DFT results

amorphous oxide with a metal composition of In:Ga:Zn = 1:3:6, O atom (of those within 4 Å) whose 1s level changes most at an O vacancy (charge 0)
functional: r²SCAN with half a core hole
remark: such values missed their lab check; a learned potential made the glass; some sites may ionize in a larger cell; some sites include a lasting rearrangement of the glass
site-averaged oxygen K-edge X-ray absorption onset for the 9 atoms bound to 1 gallium and 3 zinc (taken at 0.25 Mb after 1 eV broadening and calibration to the experimental peak of ZnO): 531.93 eV
⟨E_onset⟩ of the O K edge (mean of 5 sites coordinated to 1 In + 1 Ga + 2 Zn, σ_abs = 0.25 Mb, broadening 1 eV, aligned to exp. ZnO peak): 531.78 eV
site-averaged oxygen K-edge X-ray absorption onset for the 3 atoms bound to 1 indium and 3 zinc (taken at 0.25 Mb after 1 eV broadening and calibration to the experimental peak of ZnO): 531.46 eV
E_centroid (O K-edge XAS, 528–548 eV, 1 eV broadening, calibrated to expt. ZnO peak, avg. of 33 sites): 538.82 eV
O K-edge XANES centroid energy (min. of 33 sites, range 528–548 eV, broadening 1 eV, calibrated to the expt. ZnO peak): 538.17 eV
highest O K-edge XAS centroid among 33 sites (528–548 eV window, 1 eV broadening, aligned to the experimental peak of ZnO): 539.53 eV

quartz (silicon(IV) oxide) in P3221, pair made of magnesium on the silicon site and germanium on the silicon site, lowest-energy configuration for each charge state
functional: HSE06 hybrid DFT
remark: the supercell may bias an open shell's anisotropy; not checked against measurements
dΔE_f/dε for (001) in-plane biaxial strain (positive in tension), q = -1, εF = 0 at the VBM: -81 meV/%
strain derivative of the defect formation energy for uniaxial stress along [100] (tensile strain positive), charge state -1, EF at the VBM, minimum over defect orientations: -57 meV/%
formation energy change per unit tensile strain under [100] uniaxial stress, highest value over orientations, q = -1, EF at the valence band maximum: -3 meV/%

an adlayer of C2H5 on Al-terminated NiAl(100), 1.0 nm² cell
functional: optB88-vdW//rev-vdW-DF2
remark: not checked against measurements
mean formation energy per adsorbate at 1.0 per nm², against CH4(g) and H2(g): 0.35 eV
mean formation energy per adsorbate at 3.0 per nm², against CH4(g) and H2(g): 0.36 eV
mean formation energy per adsorbate at 4.0 per nm², against CH4(g) and H2(g): 0.36 eV
mean formation energy per adsorbate at 5.0 per nm², against CH4(g) and H2(g): 0.43 eV
mean formation energy per adsorbate at 6.0 per nm², against CH4(g) and H2(g): 0.53 eV
mean formation energy per adsorbate at 7.0 per nm², against CH4(g) and H2(g): 0.67 eV

sphalerite-type cadmium(II) telluride, palladium on the cadmium site, total magnetic moment 2 μB for q = 0 and 1 μB for q = -1
functional: HSE06 hybrid DFT
remark: such barriers missed their lab check, and real ones can be far lower
Marcus activation energy for electron capture by the defect in charge state 0: 0.42 eV
Marcus barrier height for hole trapping at the defect with charge -1: 0.39 eV